First-principles data

Q: What does rev-vdW-DF2//r2SCAN+rVV10 give for the reaction F* + MoCl5 → Cl* + MoFCl4 at a full inhibitor layer of aniline (bound by aniline → aniline*; 0.9 per nm²) on F-terminated amorphous Al2O3 (7.2 F nm⁻²) (1.11 nm² surface unit cell) (remark: not checked against measurements; one patch of a glass that a learned potential made; the slab has a lower form)?
A: The reaction energy from the separated reactants to the separated products is 0.16 eV.

Task: estimate the transition-state theory on optB88-vdW//r2SCAN+rVV10 result for the reaction W(CO)6 → W(CO)5* + CO* at a full inhibitor layer of aniline (bound by aniline → C6H6N* + ½ H2; 4.5 per nm²) on clean (100) surface of TiN (cell footprint 1.78 nm², gas pressure set to 10 Pa) (remark: not checked against measurements; an unconfirmed saddle; its electronic state is in doubt; with estimated vibrations).
Answer: Arrhenius activation energy at 250 °C, relative to the adsorbed state 2.22 eV, base-10 logarithm of the unimolecular rate constant from the adsorbed state in s⁻¹ at 250 °C -10.6 and log10 of the forward rate per site in s⁻¹ at 250 °C, ignoring the reverse reaction -20.0

Task: estimate the transition-state theory on rev-vdW-DF2//r2SCAN+rVV10 result for the reaction Ru(tmm)(CO)3 → Ru(tmm)(CO)2* + CO* (Ru(tmm)(CO)3 = tricarbonyl(trimethylenemethane)ruthenium) at a full inhibitor layer of HCOOH (bound by HCOOH → CHO2* + ½ H2; 6.7 per nm²), less one molecule per cell, on bare Cu(111) (1.48 nm² cell, gas at 10 Pa) (remark: not checked against measurements; from a constrained structure, not a true saddle; the inhibitors move aside, over an unknown barrier; the product can fall back, so it assumes a further step that takes 1 s; the top may be a constrained point on the way into the layer; with estimated vibrations).
Answer: log10 of the site-normalized net reaction rate in s⁻¹ at 150 °C, with competing channels neglected -16.2, log10 of the site-normalized net reaction rate in s⁻¹ at 250 °C, with competing channels neglected -15.6 and log10 of the site-normalized net reaction rate in s⁻¹ at 350 °C, with competing channels neglected -15.2

Q: What does ωB97M-V//r2SCAN+rVV10 give for the reaction [C4H9S]* + HfCl4 → Cl* + [C4H9S]HfCl3 at a full inhibitor layer of butanethiol (bound by BuSH + NH2* → C4H9S* + NH3; 3.8 per nm²), less one molecule per cell, on aminated m-HfO2(001) (3.8 μ-NH2 and 3.8 μ-OH per nm²) (1.06 nm² surface unit cell) (remark: not checked against measurements; in the adsorbed product the ligand only bridges to the surface; the slab has a lower form)?
A: The energy of the adsorbed products relative to the separated reactants is -1.61 eV.

Task: estimate the transition-state theory on optB88-vdW//r2SCAN+rVV10 result for (1-ethyl-1,4-cyclohexadiene)(ethylbenzene)ruthenium adsorbed on α-cristobalite SiO2(101) with 4.9 Si-H per nm² (1.63 nm² cell) (remark: not checked against measurements).
Answer: Arrhenius activation energy E_a,des for desorption of the intact molecule, T = 250 °C 0.80 eV, log10 k_des (k_des in s⁻¹) for desorption of the intact molecule at 150 °C 8.2, log10 k_des (k_des in s⁻¹) for desorption of the intact molecule at 250 °C 10.0, log10 k_des (k_des in s⁻¹) for desorption of the intact molecule at 350 °C 11.3 and log10 k_des (k_des in s⁻¹) for desorption of the intact molecule at 450 °C 12.1

Q: What does optB88-vdW//r2SCAN+rVV10 give for the reaction [C3H2N2]H* + MoCl5 → [C3H2N2]MoCl4* + HCl at a full inhibitor layer of imidazole (bound by imidazole → C3H3N2* + ½ H2; 6.1 per nm²) on clean W(110) (1.48 nm² surface unit cell) (remark: not checked against measurements)?
A: The energy of the adsorbed products relative to the separated reactants is -1.63 eV and the reaction energy from the separated reactants to the separated products is -1.10 eV.

Task: estimate the transition-state theory on optB88-vdW//r2SCAN+rVV10 result for the reaction Ru(tmm)(CO)3 → Ru(tmm)(CO)2* + CO* (Ru(tmm)(CO)3 = tricarbonyl(trimethylenemethane)ruthenium) at a full inhibitor layer of (tert-butyl)(dimethylamino)dimethylsilane (bound by SiMe2(tBu)(NMe2) → SiC8H20N* + ½ H2; 1.9 per nm²) on bare Ru(0001) (1.57 nm² cell, gas at 10 Pa) (remark: not checked against measurements; from a constrained structure, not a true saddle; the inhibitors move aside, over an unknown barrier; the rate leaves out the wait in a deeper state, so may be far too fast; the top may be a constrained point on the way into the layer; with estimated vibrations).
Answer: base-10 logarithm of the unimolecular rate constant from the adsorbed state in s⁻¹ at 250 °C -1.3

Q: What does transition-state theory on rev-vdW-DF2//r2SCAN+rVV10 give for the reaction Hf(NMe2)4 → C8H23HfN4* + H* (by C-H scission; Hf(NMe2)4 = tetrakis(dimethylamido)hafnium) on clean (010) surface of orthorhombic NiSi (Pnma, b < a and b < c) (cell footprint 1.13 nm², gas pressure set to 10 Pa) (remark: this method missed its lab check on sticking probabilities; assumes that the H is carried off; crowded by its periodic images; the slab has a lower form; with estimated vibrations)?
A: The log10 of the site-normalized net reaction rate in s⁻¹ at 150 °C, with competing channels neglected is -1.7, the log10 of the site-normalized net reaction rate in s⁻¹ at 250 °C, with competing channels neglected is 1.0, the log10 of the site-normalized net reaction rate in s⁻¹ at 350 °C, with competing channels neglected is 2.8 and the log10 of the site-normalized net reaction rate in s⁻¹ at 450 °C, with competing channels neglected is 3.5.

Q: What does rev-vdW-DF2//r2SCAN+rVV10 give for the reaction [C4H10O3P]H* + Ru(EtCp)2 → [C4H10O3P]Ru(EtCp)* + EtCpH (Ru(EtCp)2 = bis(ethylcyclopentadienyl)ruthenium) at a full inhibitor layer of butylphosphonic acid (bound by BuPO3H2 + OH* → PC4H10O3* + H2O; 3.8 per nm²) on disordered RuO2 layer on Ru(0001), with 3.8 OH per nm² (a model of ruthenium's native oxide) (1.57 nm² cell) (remark: not checked against measurements; its electronic state is in doubt; one patch of a glass that a learned potential made)?
A: The reaction energy from the separated reactants to the separated products is 1.48 eV.

Task: estimate the transition-state theory on optB88-vdW//r2SCAN+rVV10 result for the reaction [C8H17O3P]H* + MoCl5 → [C8H17O3P]MoCl4* + HCl at a full inhibitor layer of octylphosphonic acid (bound by OctPO3H2 → PC8H18O3* + ½ H2; 5.9 per nm²) on clean Mo(110) (cell footprint 1.54 nm², gas pressure set to 10 Pa) (remark: not checked against measurements; from a constrained structure, not a true saddle; the adsorbed precursor is ionized, so this holds only at about one per cell; the final products' energy is unknown; with estimated vibrations).
Answer: log10 of the site-normalized net reaction rate in s⁻¹ at 250 °C, with competing channels neglected -69.7, log10 of the site-normalized net reaction rate in s⁻¹ at 400 °C, with competing channels neglected -54.4 and log10 of the site-normalized net reaction rate in s⁻¹ at 550 °C, with competing channels neglected -44.7

Task: estimate the rev-vdW-DF2//r2SCAN+rVV10 result for the reaction O-[C6H11]* + MoCl5 → O-MoCl4* + [C6H11]Cl at a full inhibitor layer of 3-hexyne (bound by hexyne + H* → C6H11*; 2.7 per nm²), less one molecule per cell, on a-WO3 surface (4.1 OH nm⁻²) representing the native oxide of tungsten (1.46 nm² surface unit cell) (remark: not checked against measurements; a higher saddle may lie on the way; from a constrained structure, not a true saddle; may be too low, as electrons probably enter the slab's coarsely sampled conduction band; one patch of a glass that a learned potential made).
Answer: apparent barrier (transition state vs. separated reactants) 2.36 eV and activation barrier from the adsorbed state 3.06 eV

Q: What does transition-state theory on optB88-vdW//r2SCAN+rVV10 give for tricarbonyl(trimethylenemethane)ruthenium adsorbed on β-Si3N4(0001) surface with 6.0 Cl atoms and 6.0 NH groups per nm² (cell footprint 1.50 nm², gas pressure set to 10 Pa) (remark: not checked against measurements)?
A: The common logarithm of the fraction of sites occupied by the intact molecule at equilibrium at 250 °C, disregarding reactions is -9.1.

Task: estimate the rev-vdW-DF2//r2SCAN+rVV10 result for HfCl4 adsorbed on a full inhibitor layer of (dimethylamino)trimethylsilane (bound by SiMe3(NMe2) + H* → SiC3H9* + C2H7N; 2.8 per nm²) on model of the native oxide film on cobalt, wurtzite CoO(0001) with bridging OH at a surface density of 5.7 nm⁻² (1.40 nm² surface unit cell) (remark: not checked against measurements; this method nearly closes the oxide's gap).
Answer: molecular ΔE_ads (negative for binding) -0.29 eV

Task: estimate the transition-state theory on HSE06-D3(BJ)//r2SCAN+rVV10 result for the reaction Ge-H* + MoOCl4 → Ge-Cl* + MoHOCl3 on Si0.5Ge0.5(100)-(2×1), with one H on each dimer atom (1.22 nm² cell, gas at 10 Pa) (remark: r2SCAN+rVV10 missed its lab check on sticking probabilities; an electron probably moves on adsorption; its electronic state is in doubt; one random arrangement of the alloy; with estimated vibrations).
Answer: log10 of the site-normalized net reaction rate in s⁻¹ at 150 °C, with competing channels neglected 1.5, log10 of the site-normalized net reaction rate in s⁻¹ at 250 °C, with competing channels neglected 1.1, log10 of the site-normalized net reaction rate in s⁻¹ at 350 °C, with competing channels neglected 0.8 and log10 of the site-normalized net reaction rate in s⁻¹ at 450 °C, with competing channels neglected 0.7

Task: estimate the HSE06-D3(BJ)//r2SCAN+rVV10 result for the reaction MoH2(C5H5)* + H2 → MoH3* + CpH on Si(100)-(2×1), with one H on each dimer atom, carrying the product of Si-H* + MoCp2H2 → Si-MoH2(C5H5)* + CpH (1.18 nm² surface unit cell) (remark: not checked against measurements; the precursor's own reaction is doubtful).
Answer: energy of the adsorbed products relative to the separated reactants 0.10 eV, reaction energy from the separated reactants to the separated products 3.16 eV and product desorption energy 3.06 eV

Task: estimate the r2SCAN+rVV10 result for MoCl5 adsorbed on a full inhibitor layer of pyridine (bound by pyridine → C5H4N* + ½ H2; 5.2 per nm²) on clean c-TaN(100), distorted (1.54 nm² surface unit cell) (remark: the adsorbed precursor is ionized, so this holds only at about one per cell; the ideal slab's distortion is peculiar to this cell; the reference layer relaxed to a lower form).
Answer: closest Mo···H contact, Mo of the molecule to H of an inhibitor 2.94 Å, height of the precursor Mo atom above the topmost heavy atom of the undisturbed layer 3.4 Å and Q_Bader(adsorbate) -0.90 e